Computed values

With HSE06 on r2SCAN geometries, we obtain for a Ga atom (bonded to 4 O; to 5 O without the defect; 2.31 Å from the defect) at an O vacancy holding one H (charge -1; as H on metal; the missing O was bonded to 1 In, 1 Ga and 1 Zn; nearest metals Zn at 1.6 Å, In at 2.0 Å, Ga at 2.5 Å, Zn at 3.1 Å and Zn at 3.5 Å) in amorphous InGaZnO4 cooled from the melt at 270 K/ps (remark: such values missed their lab check; a learned potential made the glass; it may ionize in a larger cell; metals trap two of the electrons, and in HSE06 such forms are almost never as stable as charge +1; includes a lasting rearrangement of the glass) a quadrupole coupling C_Q of ⁷¹Ga of 26.7 MHz.